| crystal | system | functional | remark | ¹⁷O NMR quadrupolar coupling parameter C_Q [MHz] | asymmetry parameter η of the electric field gradient tensor |
|---|---|---|---|---|---|
| low-density amorphous structure of InGaZnO4 at 5.53 grams per cubic centimetre | O atom (bonded to 2 In and 1 Zn; 3.84 Å from the defect) at an O vacancy holding two H (charge +2; as one H on metal and a hydroxyl; the missing O was bonded to 2 In, 1 Ga and 1 Zn; nearest metals Ga at 1.7 Å, Zn at 2.0 Å, In at 2.6 Å, In at 2.9 Å and Ga at 3.1 Å) | r²SCAN | such values missed their lab check; a learned potential made the glass | 3.62 | 0.34 |